thermal ALD of Ru on Ru(0001) using Ru(CO)5 and NH3, doses: 10 Pa for 2 s then 100 Pa for 10 s, with 5 s purges | a mean-field microkinetic model on rev-vdW-DF2 (worse than guessing on published processes) (remark: this model missed its lab check; the model has no sink for the precursor's carbon, so any that stays limits growth; unlimited, CVD-like growth from an endless supply of gas) | net Ru loading per cycle at T = 100 °C 2.8 atoms/nm²
thermal ALD of RuSi on Ru/Si-terminated CsCl-type RuSi(110) from [RuCl2(CO)3]2, then SiCl4, then H2, doses: 10 Pa for 2 s then 100 Pa for 10 s then 100 Pa for 10 s, with 5 s purges | a mean-field microkinetic model on r2SCAN+rVV10//rev-vdW-DF2 (worse than guessing on published processes) (remark: this model missed its lab check; growth from the precursor alone may be false; the model has no sink for the precursor's carbon, so any that stays limits growth; unlimited, CVD-like growth from an endless supply of gas, off the film's composition; the outcome rests on a by-product's vapour pressure, which is very unsure) | net Ru loading per cycle at T = 400 °C 14 atoms/nm² | net Si loading per cycle at T = 400 °C 0.00 atoms/nm²